Task: estimate the HSE06 result for a neutral Ge vacancy in In2SnGeTe4 (space group P2/m) (32-atom cell, from the pure elements) (remark: doubtful: it includes the strain energy of another functional's geometry).
Answer: energy of formation -0.19 eV